{"formula": "*CCHCH₂O + *O → *CCHCHO + *OH on Pt(111)", "xc": "harmonic transition-state theory on r²SCAN+rVV10//rev-vdW-DF2", "remark": "the same calculation in rev-vdW-DF2 missed its lab check on barriers", "common logarithm of the rate constant of the forward reaction in s⁻¹ per site, at 200 °C and unit coverages": -0.5, "common logarithm of the rate constant of the forward reaction in s⁻¹ per site, at 300 °C and unit coverages": 1.9, "common logarithm of the rate constant of the forward reaction in s⁻¹ per site, at 400 °C and unit coverages": 3.6, "log10(k_rev/s⁻¹) at 300 °C, per site at unit coverages": -3.5}
{"formula": "am-In₂O₃", "case": "O atom (neighbours In at 2.06 Å (which has 4 O), In at 2.10 Å (5 O), In at 2.21 Å (6 O); 2.65 Å from the defect) at an O vacancy (charge +2; the missing O was bonded to 3 In; nearest metals In at 2.1 Å, In at 2.2 Å, In at 2.5 Å, In at 3.4 Å and In at 3.8 Å)", "xc": "LAK with a full core hole on r²SCAN geometries", "remark": "such values missed their lab check; a learned potential made the glass", "change in oxygen K-edge X-ray absorption onset energy from that of the same atom without the defect [eV]": -0.61, "shift of the intensity-weighted mean energy of the O K-edge absorption vs. the same atom with the defect absent [eV]": 0.01}
{"formula": "polar Pca2₁ Hf₀.₅Zr₀.₅O₂ containing Mg on 3.12% of cation sites together with compensating O-site vacancies on 1.56% of O sites", "case": "ε = +1% (biaxial), (001) film, Zr₁₆Hf₁₅MgO₆₃ SQS supercell, uniform P reversal, spacer and polar layers trading places", "xc": "LDA", "remark": "the same calculation in r2SCAN+rVV10 missed its lab check; real films switch at far lower fields", "ideal coercive field from the steepest point of the switching energy profile, forward [MV/cm]": 27.8, "E_c,int from the path's maximum slope, backward direction [MV/cm]": 29.3}
{"formula": "the reaction CHCCH2O* → CHCCHO* + H* on Co(0001)", "xc": "rev-vdW-DF2", "remark": "not checked against measurements", "Δ_rE for separately adsorbed species [eV]": -0.15}
{"formula": "4H-carborundum", "case": "Mg_Si–Fᵢ complex, Si_h site, net magnetic moment 0 μB at q = -1 and 1 μB at q = -2, not the lowest-energy form but a metastable one at q = -1", "xc": "HSE06", "remark": "a lower electronic state was found; one charge is never the lowest (negative U); the carrier changes its orbital on the way; one vibration describes it poorly; from an extrapolated curve; such barriers missed their lab check, and real ones can be far lower", "classical electron-capture energy barrier from the crossing of the configuration-coordinate curves, initial charge -1 [eV]": 2.45}
{"formula": "hydrogenated amorphous silicon carbonitride (SiCN:H) with 21% H (modelled as Si46N32C26H28)", "case": "reaction Si-H + HBr → Si-Br + H2 of one molecule with one Si-H bond, at one 1.5 Å bond picked as typical, with the attacked Si bonded to H at 1.50, C at 1.82, C at 1.84 and C at 1.88 Å, and the leaving H to 1 Si", "xc": "rev-vdW-DF2 on r²SCAN+rVV10 geometries", "remark": "barely checked against measurements; the glass is a bond-switching model; other bonds change too; this glass's gap and easiest reactions may be those of defects; probably about 0.2 eV too low, to judge by coupled cluster on molecules", "reaction barrier measured from the free molecule and the empty glass [eV]": 1.29, "energy barrier relative to the most stable pre-reaction complex at the bond [eV]": 0.37}
{"formula": "the aqueous conversion of [Cd(C6H5O2)(H2O)4]⁺ (distorted octahedral, singlet, ligand bound by 1 phenolic O and 1 phenolic OH, protonated at coordinated phenolic O) to [Cd(C6H5O2)(H2O)5]⁺ (octahedral, singlet, ligand bound by 1 phenolic O, protonated at phenolic O)", "case": "balanced by liquid water; ligand, in any protonation state: catecholate", "xc": "r²SCAN-D4/SMD//B3LYP-D4 with no outer waters", "remark": "not checked against measurements", "ΔG° at 25 °C [kJ/mol]": 2.4}
{"formula": "Mo3Si", "sg": "Pm-3n", "case": "Zn migration by the vacancy mechanism, on Mo's site, paired with a vacancy of Mo", "xc": "r²SCAN", "remark": "this method missed its lab check; an upper bound", "diffusion activation energy at constant vacancy concentration [eV]": 1.87}
{"formula": "TiAlN₂", "sg": "I4₁/amd, no. 141", "case": "vacancy-assisted In migration, atomically ordered alloy, impurity substituting for nitrogen and paired with a vacant nitrogen site", "xc": "PBEsol on r²SCAN geometries", "remark": "not checked against measurements", "solute–vacancy binding energy (positive = attractive) [eV]": 1.31}
{"formula": "one Zr atom on free-standing pristine monolayer 1T-HfSe2", "xc": "HSE06+rVV10 on r²SCAN+rVV10 geometries", "remark": "not checked against measurements; assumes that the spin changes freely", "penetration barrier through the sheet from the landing site [eV]": 2.14}
{"formula": "interstitial O near the interface of HfO2/SiO2 on Si(001)", "case": "0.9 Å into the amorphous HfO2 from interface 2, the first interface of SiO2 with HfO2, bonded to 1 Hf + 1 O + 1 Si at charge 0, bonded to 1 Hf + 2 Si at charge -2, Fermi level at the VBM of Si, against O2 molecules", "xc": "r²SCAN", "remark": "one site in one model; includes a wider rearrangement of the stack; the defect moves or rebonds away from this site; not converged with the cell's size; its depth differs with its charge; not checked against measurements", "E_f (q = -2) [eV]": -1.84}
{"formula": "β-gallium sesquioxide", "case": "O-vacancy-assisted migration of O-site S, path: the lowest for long-range travel along one line, charge 0", "xc": "HSE06", "remark": "a rival form or path lies close; not checked against measurements", "migration volume (positive if pressure raises the barrier) [Å^3]": 5.9, "rate of change of the diffusion barrier with equibiaxial tensile strain in the (001) plane [meV/%]": -173, "slope of the hopping barrier versus tensile strain for uniaxial loading along [100] [meV/%]": 4}
{"formula": "reaction Rh(hfac)(CO)* → Rh(hfac)* + CO* on Rh(100)", "case": "hfac: hexafluoroacetylacetonate", "xc": "RPBE//rev-vdW-DF2", "transition-state energy relative to the adsorbed reactant [eV]": 0.47}
{"formula": "Al(CH3)2Cl adsorbed on Al-terminated γ-TiAl(110) precovered with 4.4 N(CH3)2 per nm²", "case": "slab cell with a surface area of 1.37 nm²", "xc": "optB88-vdW//rev-vdW-DF2", "remark": "the same calculation in rev-vdW-DF2 missed its lab check on clean surfaces", "adsorption energy (negative values indicate binding) [eV]": -0.65}
{"formula": "ordered Hf₀.₅Zr₀.₅O₂", "sg": "Pc, no. 7", "case": "Sc_Hf–Ti_Hf complex, polar orthorhombic phase, Hf and Zr in alternate (001) planes, charge 0, spin 1/2, about C1 symmetry, nucleus: Hf with 7 O at 2.02 to 2.41 Å, 4.68 Å from the atom with the most spin", "xc": "r²SCAN on HSE06 geometries", "remark": "a lower, rearranged state exists", "site spin magnetisation (Voronoi-cell integration) [electrons]": 0.001}
{"formula": "isolated Ta atom adsorbed at the B-type ledge of Hf(0001) (triangular microfacet geometry)", "xc": "transition-state theory on PBEsol", "remark": "the same calculation in r2SCAN+rVV10 missed its lab check on barriers; the search for paths was incomplete; the adatom is metastable, as it's lower once it enters or rearranges the surface; a saddle lies slightly off the traced path; the saddle is unconfirmed; only a scale, as the barrier is under 3 kT", "on-terrace surface-diffusion hopping rate per path at 25 °C [s⁻¹]": 2.1e+11, "on-terrace surface-diffusion hopping rate per path at 100 °C [s⁻¹]": 3e+11, "on-terrace surface-diffusion hopping rate per path at 250 °C [s⁻¹]": 4.6e+11, "on-terrace surface-diffusion hopping rate per path at 400 °C [s⁻¹]": 5.7e+11}
{"formula": "amorphous mixed oxide of indium, gallium and zinc in the atomic proportions 1:1:2", "case": "O atom (bonded to 1 In and 2 Zn; 3.46 Å from the defect) at an O vacancy holding two H (charge +2; as one H on metal and a hydroxyl; the missing O was bonded to 1 In, 1 Ga and 2 Zn; nearest metals Zn at 2.0 Å, Zn at 2.0 Å, In at 2.2 Å, Ga at 2.4 Å and Zn at 3.4 Å)", "xc": "LAK on r²SCAN geometries", "remark": "such values missed their lab check; a learned potential made the glass", "¹⁷O NMR quadrupolar coupling parameter C_Q [MHz]": 4.37}
{"formula": "aqueous GeH₂(SiH₃)-SiH₃ + F⁻ reaction (Ge–Si cleavage, SiGe cluster model)", "case": "1 further explicit water, etchant at 1 mol/L, direct path with no adduct", "xc": "ωB97M-V/C-PCM//B3LYP-D4", "remark": "this method missed its lab check; with so few waters the barrier may be far off; ωB97M-V's barriers for Ge and SiGe are far above those from measured etch rates", "ΔG‡ at 25 °C (maximum rise in G from the reactants or any prior minimum) [kJ/mol]": 128.9, "base-10 logarithm of the per-bond Eyring rate in s⁻¹ at 25 °C and an etchant concentration of 1 mol L⁻¹": -9.8}
{"formula": "amorphous mixed oxide of indium, gallium and zinc in the atomic proportions 3:1:1", "case": "O atom (neighbours Ga at 1.90 Å (which has 4 O), In at 2.09 Å (5 O), In at 2.22 Å (6 O), In at 2.43 Å (6 O); 2.0 Å from the defect) at an O vacancy (charge +2; the missing O was bonded to 2 In and 1 Ga; nearest metals Ga at 1.7 Å, In at 2.1 Å, In at 2.3 Å, In at 3.2 Å and Ga at 3.3 Å)", "xc": "LAK with a full core hole on r²SCAN geometries", "remark": "such values missed their lab check; a learned potential made the glass", "change in oxygen K-edge X-ray absorption onset energy from that of the same atom without the defect [eV]": 0.70, "shift of the intensity-weighted mean energy of the O K-edge absorption vs. the same atom with the defect absent [eV]": 0.02}
{"formula": "gas-phase dissociative ionization e⁻ + V(vinyl)4 → V(vinyl)3⁺ (rearranged) + C2H3 + 2 e⁻", "xc": "B2GP-PLYP-D3(BJ)//ωB97X-D3(BJ)", "remark": "not checked against measurements", "thermochemical reaction threshold ΔE(0 K) [eV]": 8.65}
{"formula": "alpha-aluminum(III) oxide", "sg": "R3̄c, no. 167", "case": "Ga_Al–La_Al complex, charge -1, spin 1/2, about C1 symmetry, nucleus: O with 3 Al at 1.84 to 1.97 Å, 2.28 Å from the atom with the most spin", "xc": "PBEsol on HSE06 geometries", "remark": "this charge is never the stable one", "isotropic ¹⁷O hyperfine constant A_iso [MHz]": -49.0, "¹⁷O anisotropic HFCC A_aniso (A∥ = A_iso + 2A_aniso) [MHz]": -4.93, "e²qQ/h for ¹⁷O [MHz]": 2.64, "site spin magnetisation (Voronoi-cell integration) [electrons]": 0.038}
{"formula": "bare (110)-oriented Mo", "case": "band of the C-H stretch of CH3 bonded to three Mo (one mode per cell) at the reacting site after the step GaMe3 → GaMe2* + Me*, 1.1 nm² per periodic cell", "xc": "PBEsol", "remark": "such values missed their lab check in r2SCAN+rVV10; the product may have lower forms", "harmonic wavenumber [1/cm]": 2685}
{"formula": "amorphous mixed oxide of indium, gallium and zinc in the atomic proportions 1:3:6", "case": "O atom (bonded to 1 In and 2 Ga at 1.86 to 2.09 Å), quenched sample no. 7, free of defects", "xc": "LAK on r²SCAN geometries", "remark": "such values missed their lab check; a learned potential made the glass", "¹⁷O NMR quadrupolar coupling parameter C_Q [MHz]": 5.27}
{"formula": "Sc adatom on free-standing 1H-WSe₂ monolayer with a WSe_3 vacancy cut from the upper face, one W removed with three of its Se neighbours", "case": "at the saddle point for penetration through the sheet", "xc": "r²SCAN+rVV10", "energy required to deform the sheet [eV]": 1.60}
{"formula": "CrF₃(011̄2) at its fivefold site", "case": "reaction Cr(acac)2* + F* → Cr vacancy + CrF(acac)2(g) at a top Cr atom (originally bonded to 5 F), 1.27 nm² slab cell", "xc": "RPBE//r²SCAN+rVV10", "remark": "not checked against measurements; a state may be metastable; crowded by its periodic images; includes a rearrangement of the surface", "desorption energy of the volatile etch product [eV]": 1.41}
{"formula": "iridium(IV) oxide", "sg": "P4₂/mnm, no. 136", "case": "Ti_Ir", "xc": "r²SCAN", "remark": "not checked against measurements", "solution energy of Ti relative to bulk Ti and bulk Ir [eV]": -6.68}
{"formula": "Al(111) (clean surface)", "case": "ordered monolayer of the phosphonic acid C6H2F5O3P (R-PO(OH)2 → RPO3H* + ½ H2, R = pentafluorophenyl), surface density 2.9 molecules per nm², 1 in each cell", "xc": "rev-vdW-DF2", "remark": "not checked against measurements; a thicker slab binds a little more weakly", "average reaction energy per adsorbate (uncoated surface and gas as reference, negative = favourable) [eV]": -2.70, "ΔE_rxn per unit area (vs uncoated surface + gas, negative if exothermic) [eV/nm²]": -7.8}
{"formula": "pristine AlN (101̄0) facet", "case": "C atom (bonded to 3 H and N; one of 4 alike) of intact adsorbed Hf(NEtMe)4, surface concentration Γ = 0.59 nm⁻²", "xc": "r²SCAN ΔSCF on r²SCAN+rVV10 geometries", "remark": "its lab check passed, but had no case like this; partly dissociated, with a bond stretched by over 18%; at best metastable, as a reacted form is lower", "binding energy E_b of the carbon 1s level with respect to the vacuum level of the surface without adsorbates (calibrated to one measured line) [eV]": 290.30}
{"formula": "hydroxylated wurtzite ZnO(0001), with 5.6 bridging OH per nm²", "case": "reaction O-H* + SiCl4 → O-SiCl3* + HCl (first ligand exchange), 1.08 nm² cell", "xc": "HSE06-D3(BJ)//r²SCAN+rVV10", "remark": "the polar slab has an unscreened field", "calculated thin-slab band gap including surface states before the reaction [eV]": 2.82, "ε_HOMO of the starting slab relative to the vacuum level [eV]": -4.97, "energy of the slab's lowest unoccupied state relative to the vacuum level before reaction [eV]": -2.15}
{"formula": "α-cristobalite SiO2(101) with 4.9 single silanols per nm²", "case": "band of the rock of CH3 bonded to Si (the 3rd highest in wavenumber of 3 such; one mode per cell) at the reacting site before the step O-SiMe3* + ZnEt2 → O-ZnEt* + SiMe3Et (earlier: SiMe3(NMe2) binds at O-H and loses NMe2 as HNMe2), 1.6 nm² cell", "xc": "rev-vdW-DF2", "remark": "not checked against measurements; less sure, as it couples to atoms that were held", "IR intensity per cell with the field normal to the surface [km/mol]": 0.0}
{"formula": "Si-Si scission by OH⁻(aq) (Si model cluster: Si(OH)₃-SiH₂SiH₃)", "case": "3 additional explicit water molecules, 1 M etchant, associative mechanism", "xc": "LC-ωPBE-D3(BJ)/SMD//B3LYP-D4", "remark": "this method missed its lab check", "Gibbs free energy of association of the separated reactants into the reactant complex at 25 °C [kJ/mol]": -10.5, "ΔG_TS1 relative to the sum of the isolated reactants (Si–O bond making, T = 25 °C) [kJ/mol]": 39.1, "free energy of intermediate 1 (adduct) at 25 °C with respect to the separated reactants [kJ/mol]": 10.7, "free energy of the Si–Si cleavage transition state TS2 at 25 °C relative to the reactants at infinite separation [kJ/mol]": 30.5, "ΔG(IM2) relative to isolated reactants (bond cleaved, new group on central atom, T = 25 °C) [kJ/mol]": -8.0, "free energy of the H-transfer transition state TS3 relative to the isolated reactants at 25 °C [kJ/mol]": -3.2}
{"formula": "cobalt disilicide", "sg": "Fm3̄m, no. 225", "case": "cleavage along a (111) plane decorated with O interstitials, fluorite type, O at 2.05 per nm² (1 per 4 in-plane primitive cells), neutral, cleavage between atomic planes 1.53 Å apart, Si-outermost on each side, O already in the bulk prior to cleaving", "xc": "r²SCAN", "partial charge on oxygen from Bader analysis [e]": -1.65, "shortest O-Si interatomic distance [Å]": 1.656, "out-of-plane expansion at the sheet [Å]": 0.08}